Computed values

| Crystal | Symmetry | Method | Lowest zone-centre optic mode frequency (negative when imaginary) [cm-1] |
|---|---|---|---|
| orthorhombic IrPt2AgAl4 | Pmmm | MACE-MPA-0 (machine-learned potential) | 13.23 |